Calculated properties

Formula; Symmetry; Case; Theory; Distance between S and its 4 nearest B neighbours [Å]; S–B bond-stretching stiffness for each of the 4 B atoms closest to S [eV/Å²]
zinc-blende BP; F-43m; S dopant on a P site (S_P), q = +1; HSE06; 1.97; 5.4